First-principles data

At the SevenNet-l3i5 (machine-learned potential) level, ThNi2P2 [P4/nmm] (remark: without LO-TO splitting) shows a highest Γ-point phonon frequency of 338 cm-1.
At the GGA-PBE level, Mo4BCP2 [P-3m1] (remark: without LO-TO splitting) shows a highest Γ-point phonon frequency of 626 cm-1.